Crystal; Symmetry; Case; Theory; Remark; Result
SiH(NMe2)3 adsorbed on fluorinated monoclinic ZrO2(-111), with 18.0 F per nm²; -; coverage 0.75 per nm², intact; r²SCAN+rVV10; the surface is metastable, as it has a lower form; "q_ads (Bader, net) 0.17 e; adsorption-induced change in vacuum level, ΔE_vac -0.83 eV"
surface decomposition of CHCC* to CCC* + H* on the Al termination of Al3Ta(110); -; -; harmonic transition-state theory on rev-vdW-DF2; this method missed its lab check on barriers; "log10(k1/s⁻¹), forward step, T = 200 °C -3.9; log10(k1/s⁻¹), forward step, T = 300 °C -0.8; log10(k1/s⁻¹), forward step, T = 400 °C 1.3; log10 of the reverse rate constant in s⁻¹ at 300 °C, per site at unit coverages 2.1"
gas-phase dissociative electron attachment e⁻ + AlCl2(SMe) → AlCl2 + SMe⁻; -; -; CCSD(T)//ωB97X-D3(BJ); not checked against measurements; thermochemical threshold at 0 K 2.01 eV
N dopant on the O site at the 180° (110) domain wall in orthorhombic Pca2_1 Hf0.5Zr0.5O2; -; with the tetragonal pattern reversed and the polar layers in register, cations ordered in planes that alternate along c, charge -1, defect at (0.25, 0.75, 0.25) of the non-polar parent's cell, 3-fold O site, one defect per 74 Å² of wall, wall moving with oxygen crossing the cation plane; r²SCAN+rVV10; "not checked against measurements; depends on the cell's width"; pristine-wall migration barrier for the same area of wall 0.245 eV
short-circuited W(110)/Hf0.5Zr0.5O2(001)/W(110) capacitor with a polar Pca2_1 film; -; 8 cation planes thick, ordered alloy, bcc W strained to fit the film, abrupt single-domain model, polarization counted from cubic fluorite, with 1/2 O removed for each outermost cation at its top interface, polarized toward the top interface; TASK on r²SCAN+rVV10 geometries; not checked against measurements; top-interface n-type SBH change from its stoichiometric value -0.95 eV
(111) surface of TiN with a full oxygen overlayer where the next nitrogen layer would lie and hydrogen on every third oxygen atom; -; "N atom (in C6H20N3Sn, which has no bond to the surface; bonded to H, 2 C and Sn; donating an H bond to O; one of 2 alike) of reacted Sn(NMe2)4 (split into C6H20N3Sn (with H2 from the slab, with no bond to the surface) and C2H7N (with H from the slab, with no bond to the surface)), coverage 1.08 per nm²"; PBEsol ΔSCF on r²SCAN+rVV10 geometries; "its lab check passed, but had no case like this; an idealized termination; other products may be lower; the hole is probably overscreened in this small cell"; "BE(N 1s) relative to the Fermi edge with single-line experimental calibration 400.35 eV; binding energy offset of the nitrogen 1s photoemission peak from the substrate's own peak 2.92 eV"
gaseous MoCl4(OH); -; name: tetrachloro(hydroxo)molybdenum; ωB97X-D3(BJ); -; "zero-point energy 0.516 eV; minimum harmonic frequency ω_min 62 cm-1; highest harmonic vibrational frequency 3828 cm-1"
amorphous In-Ga-Zn oxide (In:Ga:Zn = 3:1:1); -; "O atom (bonded to 4 In; 3.39 Å from the defect) at interstitial H (charge +1; as a hydroxyl; nearest metals Zn at 2.4 Å, In at 2.6 Å, Ga at 2.7 Å, In at 3.1 Å and In at 3.1 Å)"; r2SCAN meta-GGA; "not checked against measurements; a learned potential made the glass; without the cell's charged background, about 0.2 eV higher per unit of positive charge; with the core hole its sign may differ"; "O 1s BE shift (initial state only) vs. mean O BE of the defect-free film 0.10 eV; O 1s binding energy shift without final-state effects, relative to the same atom in the absence of the defect 0.02 eV"
gas-phase dissociative ionization e⁻ + HfEtCl2 → HfEtCl + Cl⁺ + 2 e⁻; -; -; CCSD(T)//ωB97X-D3(BJ); "not checked against measurements; the spin-orbit correction may lower a closed shell slightly too much"; thermochemical threshold at 0 K 17.95 eV
V_O near the orthorhombic Hf0.5Zr0.5O2(100)/amorphous SiO2 interface; -; 5.8 Å into the amorphous SiO2 from interface 2, at a site bonded to 2 Si; TASK; "one site in one model; the same calculation in HSE06 missed its lab check"; U_eff = E(q+1) + E(q−1) − 2E(q) at q = +1 -0.45 eV
freestanding (-201)-oriented film of θ-phase Al2O3 (C2/m, 4 cation layers thick); -; indexed on a 11.8 × 2.9 × 5.6 Å cell, bare; r²SCAN on r²SCAN+rVV10 geometries; "not checked against measurements; the film left that phase as it relaxed, and what it became depends on the search"; "surface excess energy per unit area relative to the parent crystal, averaged over both sides 1.463 J m-2; energy relative to the bulk α (corundum, R-3c) phase 523.9 meV per cation; absolute electrostatic potential energy difference between the vacuum regions on either side of the slab 0.00 eV"
dication [Ce(HO2)2(H2O)5]²⁺ in water; -; "distorted tricapped trigonal prismatic, singlet, ligand bound by 2 O and 2 OH, protonated at coordinated O ×2; ligand, in any protonation state: peroxide"; ωB97M-V/SMD//B3LYP-D4 with no outer waters; -; "Ce charge in Knizia's intrinsic atomic orbital scheme 1.38 e; ⟨q_IAO(HO2)⟩ per ligand -0.21 e; mean net charge per inner-sphere water molecule in the intrinsic atomic orbital basis 0.21 e; maximum hydrogen IAO charge 0.439 e"
Cr_Mo–H_ad complex in free-standing monolayer 2H-MoS2; -; -; rev-vdW-DF2; not checked against measurements; formation energy when neutral (from bcc Cr, H2 gas and bcc Mo) 1.85 eV
underdense amorphous InGaZnO4 of density 4.75 g/cm³; -; "O atom (bonded to 3 In; 3.05 Å from the defect) at an O vacancy holding one H (charge +1; as H on metal; the missing O was bonded to 3 In; nearest metals In at 2.0 Å, In at 2.2 Å, In at 2.3 Å, Ga at 3.2 Å and Zn at 3.6 Å)"; r2SCAN meta-GGA; "not checked against measurements; a learned potential made the glass; without the cell's charged background, about 0.2 eV higher per unit of positive charge; with the core hole its sign may differ"; "O 1s BE shift (initial state only) vs. mean O BE of the defect-free film -0.02 eV; O 1s binding energy shift without final-state effects, relative to the same atom in the absence of the defect 0.25 eV"
Nb2GaC MAX phase; P63/mmc; r2SCAN structure; LAK; -; "ρ₀λ product along a (constant mean free path approximation) 10.6 ×10⁻¹⁶ Ω m²; ρλ along the c axis at constant λ 28.7 ×10⁻¹⁶ Ω m²; resistivity times electron mean free path (same λ for all states, from the directional mean of the conductivity) 13.4 ×10⁻¹⁶ Ω m²"
tungsten silicide; I4/mmm; off-center F_W; r2SCAN meta-GGA; -; "ΔV_rel, 225-site supercell 4.1 Å^3; shortest defect–Si distance 1.67 Å; off-centre displacement of the F defect atom from its site 1.18 Å; QTAIM charge of the F defect atom -0.95 e"
Rh(211): cyclo[CH2CH2CH2CH2CH]* → cyclo[CH2CH2CH2CHCH]* + H*; -; -; RPBE//rev-vdW-DF2; not checked against measurements; reaction energy with each species adsorbed separately -0.47 eV
the reaction Ru(acac)3(g) + 3/2 CH3CH2OH(g) → Ru(s) + 3/2 CH3CHO(g) + 6 C2H4(g) + 3 CO2(g); -; acac: acetylacetonate; optB88-vdW//rev-vdW-DF2; this method missed its lab check, putting depositions too far uphill; "electronic reaction energy ΔEr 4.35 eV; Gibbs reaction energy at 200 °C, all gases at 1 bar each -2.28 eV; Gibbs reaction energy at 300 °C, all gases at 1 bar each -3.52 eV; Gibbs reaction energy at 400 °C, all gases at 1 bar each -4.75 eV"
otherwise hydrogen-terminated Si(001) 2x1 surface; -; "reaction SiH2CH3* + H* → SiH2* + CH4(g) (elimination from an adsorbed fragment; the group's CH3 leaves with the other site's H) at the two atoms of one dimer (Si-SiH2CH3 and Si-H), 2.36 nm² cell"; HSE06-D3(BJ)//r²SCAN+rVV10; "not checked against measurements; may be too high, as the path was followed without spin"; forward activation energy 2.80 eV
the gas-phase dissociative ionization e⁻ + SnMeBr3 → SnMeBr2 + Br⁺ + 2 e⁻; -; -; PBE0-D3(BJ)//ωB97X-D3(BJ); not checked against measurements; thermochemical threshold at 0 K 14.92 eV
the reaction CH2CHCHC* → CHCHCHC* + H* on Al-terminated Al3Ti(110); -; -; harmonic transition-state theory on rev-vdW-DF2; this method missed its lab check on barriers; "log10(k1/s⁻¹), forward step, T = 200 °C 0.2; log10(k1/s⁻¹), forward step, T = 300 °C 2.6; log10(k1/s⁻¹), forward step, T = 400 °C 4.2; log10 of the reverse rate constant in s⁻¹ at 300 °C, per site at unit coverages 2.2"
amorphous SiBCN with 8% H (modelled as Si28B24N54C8H10); -; reaction B-C + H2 → B-H + H-C of one molecule with one B-C bond, at one 1.42 Å bond picked for a low product, with the attacked B bonded to 1 N and 1 C, and the leaving C to 1 B and 2 Si at angles of 117° and 125° to the bond, with the molecule beside it, before it reacts; r²SCAN+rVV10; the glass is a bond-switching model; "Bader charge on B at the site of attack 2.06 e; leaving C Bader charge -2.62 e; net Bader charge on the reacting molecule's attacking H 0.03 e; net atomic charge of the transferred H from Bader analysis -0.04 e"
Cu; Fm-3m; in compression along [111], other stresses relaxed; r2SCAN meta-GGA; past the first instability in r2SCAN; "smallest copper–copper separation at maximum stress between atoms that were neighbours at zero strain 2.35 Å; longest Cu–Cu bond length at peak stress (bonds as defined in the unstrained crystal) 2.75 Å"
otherwise clean Si(001)-(2×1) with one subsurface C atom directly below the reaction site; -; "reaction SiH2Cl* → SiH2* + Cl* (decomposition of an adsorbed fragment; the group's Cl moves to a surface Si atom that is two bonds from its site, and its Si atom bonds to a surface Si atom that is two bonds from its site) at the two atoms of one dimer (Si-SiH2Cl and Si-Cl), 2.36 nm² cell"; r²SCAN+rVV10; "not checked against measurements; a state with two lone dangling bonds may have a lower, spin-polarized form; other bonds change too"; E_rxn 0.00 eV